Simulation summary

Task: estimate the harmonic transition-state theory on r²SCAN+rVV10//rev-vdW-DF2 result for Al(CH3)2(ads) → Al(CH3)(ads) + CH3(ads) on Al-terminated ZrAl3-type ZrAl3(110) (remark: the same calculation in rev-vdW-DF2 missed its lab check on barriers).
Answer: lg(k_fwd/s⁻¹) at 200 °C 12.3, lg(k_fwd/s⁻¹) at 300 °C 12.4, lg(k_fwd/s⁻¹) at 400 °C 12.4 and base-10 logarithm of the per-site reverse rate constant in s⁻¹ at 300 °C and unit coverages 10.5

Task: estimate the BEEF-vdW on rev-vdW-DF2 geometries result for an ordered monolayer of the alcohol C8H18O (R-OH → RO* + H*, R = octyl, H* on a surface anion) on pristine (100) face of MgO (remark: not checked against measurements; a small difference, which magnifies errors; at one density or more, protons moved, so the layer isn't quite the equation's product).
Answer: incremental reaction energy per added molecule (3.25 → 3.79 nm⁻², negative if exothermic) -0.7 eV and incremental reaction energy per added molecule (3.79 → 4.55 nm⁻², negative if exothermic) -1.5 eV

Q: What does HSE06 on r²SCAN geometries give for a Ga atom (bonded to 4 O; 3.91 Å from the defect) at interstitial H (charge -1; as H on metal; nearest metals Ga at 1.6 Å, In at 2.1 Å, In at 2.9 Å, Zn at 3.4 Å and Ga at 3.7 Å) in amorphous mixed oxide of indium, gallium and zinc in the atomic proportions 2:1:3 (remark: such values missed their lab check; a learned potential made the glass; usually not the lowest form at this charge; includes a lasting rearrangement of the glass; the sign means little, as η is near 1)?
A: The ⁷¹Ga quadrupolar coupling constant C_Q is 20.1 MHz.

Q: What does transition-state theory on r²SCAN+rVV10 give for the reaction Si-O + H2S → Si-SH + H-O of one molecule with one Si-O bond in organosilicate glass (SiCOH) with CH2 as a quarter of its bridges (modelled as Si32C16O48H32) (at one 1.64 Å bond picked for a low transition state, with the attacked Si bonded to 3 O and 1 C, and the leaving O to 2 Si at an angle of 135° to the bond) (remark: not checked against measurements; the glass is a bond-switching model; rough, as the saddle's unstable mode wasn't resolved; no tunnelling or back reaction)?
A: The base-10 logarithm of the ZPE-inclusive rate prefactor in s⁻¹ at 25 °C is 11.1, the log10 rate coefficient (s⁻¹, molecule already at the bond, 400 °C) is -0.7, the lg r at 400 °C (reaction frequency r per bond in s⁻¹, gas uptake equilibrated at 1 bar) is -6.9, the base-10 logarithm of the ZPE-inclusive rate prefactor in s⁻¹ at 400 °C is 11.2, the log10 rate coefficient (s⁻¹, molecule already at the bond, 900 °C) is 4.4 and the lg r at 900 °C (reaction frequency r per bond in s⁻¹, gas uptake equilibrated at 1 bar) is -1.8.

Task: estimate the RPBE//r²SCAN+rVV10 result for the reaction O-BiCl2* + Sb(SiMe3)3 → O-BiCl(Sb(SiMe3)2)* + SiMe3Cl (ligand swap with a co-reactant; following O-H* + BiCl3 → O-BiCl2* + HCl; the grafted Bi is bonded to one O of the surface) on alpha-cristobalite SiO2 (101) surface, single silanol coverage 4.9 /nm² (1.63 nm² slab cell) (remark: not checked against measurements).
Answer: adsorption energy before reaction (negative if bound) 0.37 eV, energy of reaction between isolated reactants and isolated products -0.35 eV, reaction energy to the adsorbed product state, referenced to the separated reactants, before desorption 0.03 eV and E_des of the gaseous product -0.38 eV

Task: estimate the RPBE on r²SCAN geometries result for rhenium impurity atoms dissolved in WC (space group P-6m2) (element-rich limits at μ_i = μ_i(pure element) or where a vacancy formation energy reaches zero, other compounds neglected) (remark: the same calculation in r2SCAN missed its lab check).
Answer: activation energy for W-vacancy-mediated diffusion at equilibrium under W-rich conditions, referenced to the most stable site 9.96 eV and equilibrium activation energy Q for diffusion via W vacancies in the C-rich limit, measured from its lowest-energy site 9.55 eV

Task: estimate the r²SCAN+rVV10 result for the removal of one surface atom as SiH3(g) on 4H-SiC(0001), with one H on each top Si atom, after adsorbing 12.2 H per nm² (0.98 nm² cell) (remark: not checked against measurements; a rebuilt layer, which a real surface needn't reach; an upper bound; on the hexagonally stacked one of this polytype's two terraces).
Answer: ΔE_removal at the most favorable site found, with any ligands drawn from the surface 3.14 eV

Q: What does PBEsol ΔSCF on r²SCAN+rVV10 geometries give for a surface Ti atom (bonded to 5 N, and to O of the adsorbate; 0.2 Å above the adsorbate-free surface's top heavy atom) beside intact adsorbed HCHO on bare, unpassivated (100) TiN (areal coverage of 0.86 per square nanometer) (remark: its lab check passed, but had no case like this)?
A: The binding energy offset of the titanium 2p3/2 photoemission peak from the substrate's own peak is 0.61 eV.

Task: estimate the r²SCAN+rVV10 result for the etch step Br2(g) → Br (on 1 As) + Br (on 1 In) (Br2 breaking its Br-Br bond) on InAs(110) (clean surface) (periodic slab with a lateral area of 1.57 nm²).
Answer: outward supercell dipole with surface-bound products minus that of the starting surface -0.40 e Å

Task: estimate the PBEsol ΔSCF on r²SCAN+rVV10 geometries result for an O atom (bonded to H and C; donating an H bond to O) of intact adsorbed acetic acid on hydroxylated monoclinic HfO2(001), with 7.6 bridging OH per nm² (coverage 0.95 per nm²) (remark: not checked against measurements; at best metastable, as a reacted form is lower).
Answer: O 1s binding energy shift relative to O bonded to H and C in gas-phase AcOH -1.26 eV

Q: What does HSE06 on r²SCAN geometries give for a Zn atom (bonded to 4 O at 1.94 to 2.00 Å) in amorphous In-Zn oxide (In:Zn = 1:1) (defect-free, quenched sample 6) (remark: such values missed their lab check; a learned potential made the glass)?
A: The zinc-67 quadrupolar coupling C_Q is 30.0 MHz.

Task: estimate the RPBE//rev-vdW-DF2 result for Ru(PF3)5* → Ru(PF3)4* + PF3* on NH-precovered Ru(0001) (5.7 NH/nm²) (simulation cell of 1.59 nm² in the surface plane) (remark: only an estimate, as no saddle converged; the clean surface's value is doubtful).
Answer: ΔE_TS relative to the clean surface (gas-phase reference for both) -0.32 eV

Q: What does r2SCAN give for an O atom (neighbours Ga at 1.86 Å (which has 4 O), Ga at 2.09 Å (4 O), In at 2.17 Å (6 O), In at 2.33 Å (6 O); 2.36 Å from the defect) at an O vacancy (charge 0; the missing O was bonded to 1 In and 2 Ga; nearest metals In at 1.5 Å, Ga at 1.6 Å, Ga at 2.4 Å, Zn at 2.7 Å and In at 3.4 Å) in amorphous mixed oxide of indium, gallium and zinc in the atomic proportions 3:1:1 (remark: not checked against measurements; a learned potential made the glass; with the core hole its sign may differ)?
A: The initial-state O 1s core-level binding energy shift relative to the O average in the defect-free film is 0.57 eV and the initial-state O 1s core-level binding energy shift relative to the same atom in the defect-free structure is 0.37 eV.

Q: What does r²SCAN + T-matrix and Boltzmann transport give for Ni on Ga's site in β-Ga2O3 (space group C2/m) (octahedral Ga site, charge +1, no free-carrier scattering, 1e20 defects/cm³) (remark: this method missed its lab check on dopants that give free carriers; the defect's scattering is probably a little low; the change in the bonds probably reaches beyond the atoms calculated; the longest shear waves are probably too slow)?
A: The mode-averaged phonon-defect scattering rate at ν = 1 THz is 0.13 ns⁻¹.

Task: estimate the HISS result for a Mg_Ge center in α-quartz GeO2 (space group P3121) (total magnetization (μB): 0 for q = 0, 1 for q = -1, metastable minimum for q = 0) (remark: it has rearranged away from the named sites).
Answer: generalised configuration coordinate offset ΔQ between the 0 and -1 charge states 12.28 amu^½ Å and maximum atomic displacement between charge states 0 and -1 0.91 Å

Task: estimate the HSE06 result for O_i near SiO2/4H-SiC on the polar (0001) and (0001̄) faces (model 3) (5.6 Å inside 4H-SiC at interface 1 with SiO2 (Si face, (0001)), bonds to 1 C plus 2 Si in the +2 charge state and to 4 Si in the -2 charge state) (remark: one site in one model; its depth differs with its charge; this method missed its lab check).
Answer: position of the +1/0 charge transition level relative to the valence-band maximum of 4H-SiC 0.28 eV, +1/0 transition level below the CBM of 4H-SiC 2.85 eV, trap energy E_T − E_V for the +1/0 transition, with respect to the a-SiO2 valence band 2.73 eV, trap level (+1/0) below E_C of a-SiO2 4.75 eV, position of the 0/-2 charge transition level relative to the valence-band maximum of 4H-SiC 2.68 eV and 0/-2 transition level below the CBM of 4H-SiC 0.46 eV

Q: What does DD-RSH-CAM give for Pd on Cd's site in wurtzite CdS (space group P63mc)?
A: The ZPL (h⁺ capture at q = -1) is 1.88 eV, the Franck–Condon shift for hole capture at charge -1 is 0.48 eV, the average vibrational quantum for hole capture by a center of charge -1 is 24 meV, the classical barrier for nonradiative hole capture in charge state -1 is 1.03 eV, the PL peak position for radiative hole capture by the -1 charge state is 1.40 eV and the FWHM at room temperature of the luminescence from hole capture by a centre of charge -1 is 0.38 eV.

Task: estimate the ωB97M-V/C-PCM//B3LYP-D4 result for the aqueous reaction Si(OH)3(OC(O)(CH3)) + H3PO4 → CH3COOH + Si(OH)3(OP(O)(OH)2) (non-ionized species at 1 mol·L⁻¹ in pure water, solvent not modeled explicitly) (remark: checked against only a few measurements).
Answer: ΔG at 25 °C -17.7 kJ/mol

Task: estimate the LC-ωPBE-D3(BJ)/SMD//B3LYP-D4 with no outer waters and a literature proton hydration energy result for the aqueous deprotonation with ligand loss [Ga(CH3N5)2(OH)2(H2O)2]⁺ → [Ga(CH2N5)(CH3N5)(OH)2(H2O)] + H2O + H⁺ (ligand, in any protonation state: 5-aminotetrazolate) (remark: the same calculation in ωB97M-V/SMD missed its lab check; the method's mean absolute error on like measurements is 4.1 log units).
Answer: pKa value at 25 °C 3.2

Q: What does RPBE//rev-vdW-DF2 give for (CH3)2NNH2* → CH3N(CH2)NH2* + H* on EtCp-precovered Ir(111) (1.9 EtCp/nm²) (simulation cell of 1.61 nm² in the surface plane)?
A: The activation energy from the adsorbed reactant is 0.79 eV.

Task: estimate the HSE06 result for a normal Ge-Ge bond near the interface between nitrided GeO2 and Ge(001) (a-GeO2 side, 0.1 Å from interface 2, local coordination 3 Ge + 1 O) (remark: one site in one model).
Answer: M_tot (spin) for charge state -2 0.00 μB and shortest distance across the site, Ge-Ge (charge state -2) 2.49 Å

Task: estimate the harmonic transition-state theory on RPBE//rev-vdW-DF2 result for the surface reaction CpAl(CH3CH(CH2)CH3)2(ads) → Al(CH3CH(CH2)CH3)2(ads) + Cp(ads) on Al/Co-terminated CoAl(110) (remark: an adsorbate's ring lies on the surface, and has nearly left its metal; the barrier may be too low, as DFT didn't follow the whole path).
Answer: lg(k_fwd/s⁻¹) at 200 °C 12.6, lg(k_fwd/s⁻¹) at 300 °C 12.8 and lg(k_fwd/s⁻¹) at 400 °C 13.0

Task: estimate the r²SCAN+rVV10 with PBEsol's Born charges and ε∞ result for rutile TiO2 with 2 La for Ti and 1 O vacancy in 16 formula units (lowest arrangement found, stress-free, space group P1, the ideal rutile cell's axes a ≤ b, single domain at 0 K and fixed strain) (remark: this method missed its lab check; the rutile cell is partly reconstructed; the rutile cell can't hold a distortion that may lower it; another form of the cell is lower in this method; the cell is polar, so this may be a frozen ferroelectric's response; undoped rutile TiO2 comes out much too soft).
Answer: smallest principal component of the static permittivity tensor 41.1 and largest principal static dielectric constant 91.5

Task: estimate the PBEsol on r²SCAN geometries result for Bi migration by the vacancy mechanism in V2AlC (space group P63/mmc) (on Al's site, paired with a vacancy of Al) (remark: not checked against measurements; may not be converged with the cell's size).
Answer: binding energy of the solute–vacancy pair (positive values mean binding) 0.63 eV